Computed values

Ca2CdSeO6 (space group R-3); HSE06; average volume per atom 12.0 A^3/atom